Relaxed structures from a DFT study of interstitial B at the 90° Shockley partial in Ge (Fd-3m)

They can include metastable forms and reference structures, such as a clean host or a free molecule. Learned potentials proposed many of the starting structures, and made any amorphous part.

The defect in the dipole's cell (BGe576, charge -1), relaxed in r2SCAN:
577
Lattice="19.6782 -19.7375 0.0104 21.9969 19.7375 -0.0297 0 0 16.0607" pbc="T T T"
Ge 20.515 -16.857 0.015
Ge 22.794 -16.023 0.012
Ge 22.7 -13.566 0.007
Ge 18.071 -12.728 0.008
Ge 24.977 -12.703 0.004
Ge 11.016 -10.306 0.009
Ge 18.029 -10.262 0.006
Ge 24.941 -10.264 0.001
Ge 20.348 -9.446 0.005
Ge 20.371 -6.984 0.007
Ge 8.61 -6.155 0.007
Ge 15.729 -6.156 0.001
Ge 22.692 -6.163 0.003
Ge 29.546 -6.244 0.002
Ge 29.598 -3.827 -0.005
Ge 15.828 -3.687 0.002
Ge 22.794 -3.702 0.006
Ge 36.239 -3.692 0.032
Ge 3.825 -2.886 0.021
Ge 18.199 -2.874 0.003
Ge 25.115 -2.865 -0.005
Ge 31.796 -2.806 0.047
Ge 18.518 -0.421 0.011
Ge 38.242 -0.411 0.002
Ge 1.139 0.414 0.039
Ge 20.854 0.418 -0.004
Ge 35.904 0.409 -0.014
Ge 7.681 2.915 -0.006
Ge 21.163 2.87 0.003
Ge 14.363 3.022 0.017
Ge 30.744 3.448 0.019
Ge 23.518 3.689 0.003
Ge 16.663 3.775 0.004
Ge 30.708 5.982 0.007
Ge 16.722 6.214 0.005
Ge 23.622 6.152 -0.001
Ge 25.972 6.944 0.003
Ge 33.025 6.928 -0.019
Ge 19.028 7.019 -0.001
Ge 25.991 9.418 -0.003
Ge 12.156 9.468 -0.016
Ge 19.041 9.469 0.003
Ge 28.327 10.229 0.005
Ge 14.444 10.297 0.021
Ge 21.348 10.287 -0.006
Ge 21.305 12.746 -0.006
Ge 28.292 12.714 -0.007
Ge 16.675 13.589 0.011
Ge 23.615 13.56 -0.01
Ge 23.516 16.021 -0.01
Ge 18.846 16.863 0.001
Ge 3.502 -0.419 0.085
Ge 31.503 -0.323 0.066
Ge 7.953 0.445 0.072
Ge 14.397 12.741 0.05
Ge 13.92 0.645 0.276
Ge 11.604 0.65 1.307
B 32.602 0.381 1.732
Ge 11.048 3.005 1.842
Ge 12.194 -6.089 1.941
Ge 12.228 -3.582 1.875
Ge 34.58 -0.32 1.927
Ge 32.108 2.494 1.931
Ge 8.723 7.071 1.936
Ge 17.058 -16.839 2.018
Ge 19.352 -16.012 2.022
Ge 19.244 -13.555 2.016
Ge 26.132 -13.528 1.997
Ge 14.555 -12.756 2.014
Ge 21.544 -12.735 2.013
Ge 14.525 -10.273 2.007
Ge 21.5 -10.279 2.011
Ge 28.378 -10.244 1.98
Ge 9.844 -9.454 2.018
Ge 23.8 -9.452 2.011
Ge 30.691 -9.482 2.003
Ge 16.856 -9.446 2.018
Ge 30.667 -7.062 2.007
Ge 16.878 -6.971 2.021
Ge 23.814 -7.005 2.011
Ge 9.842 -6.941 2.009
Ge 19.219 -6.162 2.017
Ge 26.119 -6.199 2
Ge 26.179 -3.757 1.999
Ge 5.031 -3.701 2.033
Ge 19.318 -3.697 2.023
Ge 28.497 -3.033 2.011
Ge 21.663 -2.874 2.011
Ge 7.352 -2.834 2.043
Ge 14.671 -2.817 1.987
Ge 35.067 -2.786 2.019
Ge 28.934 -0.623 2.006
Ge 21.947 -0.419 2.007
Ge 17.485 0.428 2.039
Ge 24.314 0.389 1.951
Ge 39.366 0.433 1.991
Ge 24.677 2.838 1.997
Ge 4.274 2.883 2.014
Ge 17.723 2.886 2.014
Ge 27.095 3.588 1.984
Ge 34.331 3.635 1.992
Ge 20.046 3.71 2.01
Ge 6.518 3.767 1.979
Ge 13.277 3.903 1.996
Ge 27.155 6.078 1.993
Ge 34.228 6.113 1.987
Ge 20.149 6.169 2.005
Ge 13.303 6.309 2.008
Ge 29.529 6.85 2.009
Ge 22.473 6.991 2.002
Ge 15.608 7.055 2.01
Ge 29.525 9.374 2.002
Ge 15.602 9.487 2.016
Ge 22.5 9.454 2.001
Ge 17.894 10.307 2.004
Ge 24.826 10.266 1.998
Ge 24.793 12.736 1.998
Ge 17.842 12.756 2.001
Ge 20.136 13.573 1.998
Ge 27.116 13.564 1.998
Ge 20.03 16.026 1.992
Ge 22.317 16.85 1.991
Ge 22.012 19.314 2
Ge 32.919 -6.16 2.071
Ge 32.836 -3.701 2.072
Ge 15.173 -0.385 2.083
Ge 4.676 0.43 2.091
Ge 7.089 -0.361 2.198
Ge 31.172 -0.217 3.008
Ge 11.741 -0.358 3.609
Ge 11.126 -2.768 3.909
Ge 27.69 0.299 3.921
Ge 35.871 0.419 3.895
Ge 9.894 3.856 3.863
Ge 9.88 6.28 3.92
Ge 20.523 -16.852 4.031
Ge 22.801 -16.014 4.031
Ge 15.76 -13.559 4.022
Ge 22.698 -13.563 4.022
Ge 18.072 -12.735 4.025
Ge 24.984 -12.733 4.016
Ge 11.008 -10.321 4.023
Ge 18.031 -10.272 4.021
Ge 24.937 -10.29 4.015
Ge 20.348 -9.456 4.02
Ge 27.229 -9.47 3.998
Ge 13.336 -9.436 4.006
Ge 20.37 -6.995 4.02
Ge 27.218 -7.045 4.012
Ge 13.346 -6.93 3.985
Ge 29.531 -6.316 4.023
Ge 22.686 -6.171 4.018
Ge 8.68 -6.068 4.026
Ge 15.707 -6.132 4.027
Ge 29.504 -3.913 4.041
Ge 22.78 -3.714 4.016
Ge 36.27 -3.689 3.983
Ge 15.778 -3.649 4.036
Ge 8.666 -3.544 4.021
Ge 3.795 -2.895 4.028
Ge 18.17 -2.862 4.031
Ge 25.101 -2.903 4.01
Ge 3.476 -0.428 4.035
Ge 25.349 -0.449 3.983
Ge 38.235 -0.407 3.98
Ge 1.148 0.421 4.014
Ge 20.845 0.419 4.039
Ge 28.238 2.724 4.006
Ge 14.299 2.911 3.98
Ge 21.169 2.872 4.014
Ge 35.561 2.874 4.01
Ge 7.63 3.014 4.013
Ge 30.762 3.332 3.971
Ge 16.609 3.721 4.015
Ge 23.525 3.69 3.996
Ge 37.864 3.718 4.004
Ge 30.706 5.918 4.003
Ge 16.7 6.177 4.013
Ge 23.631 6.158 4.001
Ge 33.016 6.904 3.997
Ge 19.01 6.996 4.008
Ge 25.984 6.953 3.988
Ge 12.167 7.078 4.012
Ge 26.009 9.436 3.996
Ge 12.154 9.497 4.017
Ge 19.03 9.451 4.003
Ge 14.453 10.295 4.019
Ge 21.338 10.275 4.006
Ge 28.352 10.262 3.994
Ge 14.417 12.731 4.03
Ge 21.296 12.733 4.002
Ge 28.341 12.766 3.996
Ge 23.603 13.549 4.001
Ge 16.689 13.591 3.999
Ge 23.495 16.009 3.997
Ge 18.87 16.867 3.994
Ge 18.48 -0.407 4.092
Ge 14.035 0.447 4.063
Ge 31.709 -2.952 4.182
Ge 8.058 0.625 4.3
Ge 31.047 -0.695 5.302
Ge 10.365 0.64 5.346
Ge 28.683 -0.706 5.908
Ge 10.931 2.982 5.87
Ge 17.052 -16.854 6.045
Ge 19.348 -16.025 6.044
Ge 19.238 -13.566 6.037
Ge 26.131 -13.514 6.038
Ge 14.566 -12.738 6.027
Ge 21.539 -12.746 6.034
Ge 14.53 -10.262 6.014
Ge 21.49 -10.291 6.031
Ge 28.386 -10.259 6
Ge 9.839 -9.46 6.027
Ge 23.789 -9.472 6.024
Ge 30.687 -9.463 6.035
Ge 16.861 -9.445 6.026
Ge 9.838 -6.951 6.03
Ge 16.884 -6.977 6.024
Ge 23.791 -7.029 6.029
Ge 30.675 -7.043 6.047
Ge 19.223 -6.167 6.026
Ge 26.091 -6.237 6.024
Ge 12.185 -6.097 6.008
Ge 26.11 -3.812 6.037
Ge 5.013 -3.724 6.023
Ge 19.326 -3.704 6.027
Ge 12.213 -3.592 5.985
Ge 28.404 -3.098 6.042
Ge 21.67 -2.876 6.025
Ge 35.174 -2.901 6.023
Ge 7.313 -2.831 6.016
Ge 21.965 -0.422 6.029
Ge 34.942 -0.437 5.969
Ge 24.298 0.412 6.002
Ge 39.394 0.421 5.979
Ge 4.28 2.895 6.027
Ge 17.707 2.881 6.027
Ge 24.654 2.86 6.006
Ge 27.048 3.64 5.979
Ge 13.24 3.747 5.996
Ge 20.041 3.703 6.018
Ge 34.344 3.677 6.03
Ge 6.529 3.788 6.042
Ge 27.134 6.115 5.998
Ge 34.242 6.147 6.013
Ge 13.274 6.193 6.002
Ge 20.146 6.167 6.016
Ge 29.507 6.874 5.98
Ge 8.738 7.046 5.955
Ge 15.575 7.011 6.016
Ge 22.475 6.981 6.009
Ge 22.498 9.444 6.01
Ge 29.515 9.388 5.992
Ge 15.586 9.457 6.02
Ge 17.887 10.278 6.006
Ge 24.825 10.252 6.004
Ge 17.847 12.728 5.993
Ge 24.787 12.721 6.003
Ge 27.107 13.545 6
Ge 20.139 13.563 6.009
Ge 20.039 16.019 6
Ge 22.328 16.849 6.007
Ge 22.066 19.321 6.004
Ge 32.963 -6.237 6.064
Ge 32.947 -3.806 6.115
Ge 14.623 -2.815 6.069
Ge 6.808 -0.39 6.125
Ge 4.507 0.426 6.066
Ge 17.31 0.436 6.101
Ge 32.022 2.784 6.109
Ge 14.887 -0.345 6.206
Ge 32.72 0.427 6.581
Ge 10.228 -0.392 7.623
Ge 10.843 -2.806 7.917
Ge 27.789 0.348 7.939
Ge 9.896 3.84 7.911
Ge 20.529 -16.857 8.05
Ge 22.805 -16.019 8.046
Ge 15.745 -13.565 8.042
Ge 22.708 -13.561 8.04
Ge 18.063 -12.737 8.044
Ge 24.984 -12.695 8.038
Ge 11.007 -10.303 8.042
Ge 18.022 -10.271 8.04
Ge 24.95 -10.254 8.034
Ge 13.343 -9.457 8.023
Ge 20.341 -9.452 8.039
Ge 27.252 -9.437 8.009
Ge 13.372 -6.968 8
Ge 20.362 -6.99 8.041
Ge 27.263 -6.998 8.028
Ge 8.607 -6.153 8.034
Ge 15.725 -6.158 8.033
Ge 22.682 -6.169 8.038
Ge 36.319 -3.785 8.011
Ge 8.521 -3.676 8.027
Ge 15.825 -3.688 8.035
Ge 22.77 -3.707 8.045
Ge 3.826 -2.892 8.048
Ge 18.195 -2.874 8.035
Ge 25.094 -2.889 8.041
Ge 18.517 -0.42 8.042
Ge 25.413 -0.436 7.991
Ge 38.355 -0.429 8.006
Ge 20.854 0.421 8.026
Ge 36.043 0.371 7.976
Ge 28.195 2.801 7.985
Ge 35.546 2.817 8.038
Ge 7.68 2.912 8.025
Ge 21.161 2.875 8.028
Ge 14.364 3.021 8.045
Ge 30.624 3.571 8.024
Ge 23.517 3.693 8.02
Ge 37.846 3.708 8.029
Ge 16.664 3.779 8.031
Ge 30.654 6.069 8.016
Ge 16.722 6.219 8.028
Ge 23.62 6.156 8.021
Ge 9.871 6.262 7.964
Ge 25.97 6.948 8.013
Ge 33.002 6.928 8.014
Ge 12.17 7.036 8.006
Ge 19.029 7.021 8.023
Ge 25.988 9.421 8.016
Ge 12.161 9.457 8.013
Ge 19.041 9.473 8.021
Ge 28.327 10.223 8.008
Ge 14.456 10.266 8.035
Ge 21.351 10.282 8.019
Ge 21.307 12.739 8.017
Ge 28.291 12.711 8.009
Ge 16.715 13.52 8.011
Ge 23.617 13.554 8.015
Ge 23.516 16.015 8.014
Ge 18.895 16.84 8.016
Ge 29.575 -6.201 8.052
Ge 29.607 -3.757 8.065
Ge 3.517 -0.423 8.117
Ge 1.164 0.414 8.073
Ge 7.948 0.442 8.104
Ge 14.428 12.699 8.061
Ge 31.922 -2.966 8.165
Ge 13.921 0.645 8.305
Ge 32.541 -0.648 8.779
Ge 11.604 0.649 9.336
Ge 34.823 -0.63 9.835
Ge 12.227 -3.578 9.905
Ge 11.049 3.002 9.871
Ge 19.248 -13.557 10.047
Ge 26.132 -13.533 10.029
Ge 14.511 -12.798 10.045
Ge 21.547 -12.732 10.044
Ge 14.502 -10.3 10.038
Ge 21.505 -10.275 10.041
Ge 28.378 -10.254 10.013
Ge 16.839 -9.464 10.049
Ge 30.691 -9.502 10.03
Ge 9.838 -9.44 10.049
Ge 23.806 -9.442 10.042
Ge 30.679 -7.086 10.04
Ge 23.825 -6.991 10.042
Ge 9.839 -6.931 10.038
Ge 26.133 -6.175 10.034
Ge 12.192 -6.083 9.972
Ge 26.216 -3.723 10.038
Ge 35.222 -3.027 10.047
Ge 14.671 -2.813 10.019
Ge 28.743 -0.466 9.999
Ge 21.94 -0.417 10.044
Ge 24.304 0.407 10.015
Ge 39.401 0.422 10.025
Ge 4.278 2.879 10.047
Ge 17.726 2.893 10.045
Ge 24.657 2.857 10.029
Ge 34.182 3.52 10.022
Ge 27.056 3.635 10.025
Ge 20.052 3.715 10.042
Ge 6.52 3.763 10.011
Ge 13.279 3.899 10.026
Ge 34.166 6.045 10.016
Ge 27.134 6.116 10.024
Ge 20.149 6.177 10.036
Ge 13.306 6.303 10.037
Ge 29.494 6.918 10.04
Ge 15.611 7.049 10.039
Ge 22.478 6.989 10.034
Ge 8.722 7.063 9.967
Ge 29.508 9.417 10.028
Ge 15.608 9.479 10.047
Ge 22.499 9.453 10.033
Ge 17.902 10.292 10.036
Ge 24.828 10.261 10.029
Ge 17.858 12.734 10.037
Ge 24.791 12.731 10.03
Ge 20.148 13.558 10.03
Ge 27.117 13.553 10.026
Ge 20.046 16.007 10.026
Ge 22.328 16.841 10.023
Ge 22.039 19.307 10.032
Ge 17.071 -16.853 10.05
Ge 19.361 -16.015 10.054
Ge 16.867 -6.984 10.053
Ge 32.969 -6.296 10.11
Ge 19.21 -6.169 10.05
Ge 5.028 -3.709 10.063
Ge 19.309 -3.701 10.057
Ge 21.653 -2.874 10.051
Ge 28.529 -2.928 10.071
Ge 7.348 -2.837 10.074
Ge 15.176 -0.381 10.115
Ge 4.674 0.426 10.13
Ge 17.489 0.433 10.072
Ge 31.705 2.764 10.094
Ge 32.959 -3.883 10.153
Ge 7.086 -0.364 10.232
Ge 31.029 0.37 10.327
Ge 11.742 -0.357 11.639
Ge 11.124 -2.766 11.94
Ge 35.831 0.362 11.902
Ge 9.895 3.851 11.894
Ge 15.743 -13.58 12.045
Ge 18.06 -12.747 12.05
Ge 24.984 -12.732 12.045
Ge 11.009 -10.305 12.049
Ge 18.026 -10.281 12.05
Ge 24.94 -10.288 12.044
Ge 20.346 -9.458 12.048
Ge 27.23 -9.468 12.026
Ge 13.335 -9.428 12.035
Ge 20.372 -6.996 12.049
Ge 27.225 -7.041 12.039
Ge 13.347 -6.924 12.014
Ge 29.534 -6.309 12.036
Ge 22.69 -6.164 12.047
Ge 22.791 -3.706 12.046
Ge 25.112 -2.882 12.042
Ge 25.365 -0.427 12.043
Ge 38.218 -0.427 11.976
Ge 27.7 0.351 12.041
Ge 35.514 2.83 12.001
Ge 14.301 2.913 12.012
Ge 7.631 3.009 12.045
Ge 16.612 3.724 12.049
Ge 23.53 3.692 12.048
Ge 37.832 3.69 12.01
Ge 16.7 6.182 12.05
Ge 23.631 6.159 12.042
Ge 9.88 6.273 11.95
Ge 33.006 6.926 12.03
Ge 19.011 7 12.047
Ge 25.983 6.957 12.042
Ge 12.167 7.067 12.041
Ge 26.007 9.44 12.037
Ge 12.157 9.483 12.046
Ge 21.339 10.273 12.044
Ge 28.349 10.266 12.043
Ge 21.294 12.732 12.045
Ge 28.338 12.768 12.035
Ge 23.602 13.545 12.038
Ge 23.491 16.005 12.038
Ge 18.894 16.852 12.035
Ge 20.529 -16.856 12.061
Ge 22.804 -16.015 12.061
Ge 22.699 -13.563 12.052
Ge 8.679 -6.066 12.059
Ge 15.707 -6.128 12.058
Ge 29.559 -3.905 12.053
Ge 36.324 -3.766 12.086
Ge 15.778 -3.646 12.067
Ge 8.664 -3.543 12.053
Ge 31.797 -3.016 12.141
Ge 3.793 -2.902 12.064
Ge 18.169 -2.858 12.065
Ge 3.47 -0.434 12.077
Ge 18.487 -0.403 12.125
Ge 1.138 0.414 12.062
Ge 14.035 0.449 12.094
Ge 20.857 0.422 12.083
Ge 28.179 2.793 12.062
Ge 21.172 2.876 12.051
Ge 30.612 3.596 12.118
Ge 30.65 6.084 12.076
Ge 19.028 9.457 12.05
Ge 14.463 10.259 12.067
Ge 14.438 12.682 12.101
Ge 16.711 13.533 12.058
Ge 8.058 0.62 12.333
Ge 31.255 -0.653 12.53
Ge 10.366 0.639 13.378
Ge 29.033 -0.654 13.837
Ge 10.931 2.981 13.902
Ge 14.57 -12.731 14.049
Ge 14.535 -10.256 14.039
Ge 28.385 -10.263 14.026
Ge 26.114 -6.195 14.045
Ge 12.187 -6.094 14.039
Ge 12.214 -3.59 14.015
Ge 28.484 -3.024 14.041
Ge 34.908 -0.442 13.99
Ge 39.319 0.41 14.023
Ge 32.026 2.799 14.036
Ge 13.24 3.748 14.029
Ge 34.334 3.69 14.026
Ge 13.273 6.194 14.037
Ge 34.252 6.155 14.029
Ge 8.737 7.043 13.983
Ge 22.475 6.981 14.05
Ge 22.498 9.445 14.049
Ge 24.826 10.252 14.047
Ge 24.786 12.721 14.042
Ge 27.107 13.544 14.041
Ge 22.016 19.318 14.041
Ge 17.041 -16.858 14.054
Ge 19.34 -16.028 14.061
Ge 19.236 -13.567 14.061
Ge 26.129 -13.517 14.067
Ge 21.538 -12.742 14.06
Ge 21.496 -10.284 14.058
Ge 9.841 -9.455 14.063
Ge 23.797 -9.457 14.05
Ge 30.686 -9.469 14.056
Ge 16.865 -9.441 14.053
Ge 30.671 -7.054 14.062
Ge 16.889 -6.973 14.052
Ge 23.812 -7.008 14.054
Ge 9.841 -6.948 14.061
Ge 19.229 -6.162 14.055
Ge 32.952 -6.226 14.1
Ge 26.175 -3.755 14.052
Ge 5.013 -3.724 14.06
Ge 19.334 -3.701 14.055
Ge 21.679 -2.871 14.056
Ge 35.131 -2.904 14.052
Ge 7.313 -2.832 14.05
Ge 14.623 -2.812 14.1
Ge 21.989 -0.419 14.073
Ge 4.506 0.424 14.101
Ge 17.311 0.437 14.132
Ge 24.333 0.401 14.081
Ge 32.639 0.403 14.136
Ge 4.279 2.893 14.058
Ge 17.708 2.882 14.061
Ge 24.662 2.854 14.062
Ge 27.054 3.638 14.077
Ge 20.042 3.704 14.055
Ge 6.528 3.786 14.072
Ge 27.136 6.115 14.059
Ge 20.146 6.167 14.053
Ge 29.498 6.909 14.09
Ge 15.576 7.009 14.061
Ge 29.511 9.409 14.061
Ge 15.586 9.454 14.079
Ge 17.884 10.282 14.063
Ge 17.84 12.734 14.075
Ge 20.132 13.569 14.053
Ge 20.03 16.027 14.06
Ge 22.321 16.85 14.051
Ge 32.895 -3.801 14.157
Ge 6.807 -0.392 14.16
Ge 14.887 -0.343 14.236
Ge 10.23 -0.393 15.655
Ge 10.846 -2.808 15.948
Ge 28.042 0.276 15.946
Ge 9.896 3.843 15.942
Ge 27.238 -9.45 16.033
Ge 13.376 -6.966 16.028
Ge 27.242 -7.018 16.048
Ge 25.546 -0.428 16.039
Ge 28.295 2.755 16.036
Ge 35.565 2.87 16.031
Ge 37.863 3.725 16.034
Ge 9.871 6.266 15.994
Ge 12.168 7.046 16.038
Ge 15.758 -13.549 16.063
Ge 13.351 -9.453 16.05
Ge 8.524 -3.677 16.058
